Simulation summary

Ti5Ge [Cmmm], (100) surface, 5.8 Å film by TM (remark: doubtful: it includes the strain energy of another functional's geometry) -> surface energy σ 2.06 J m-2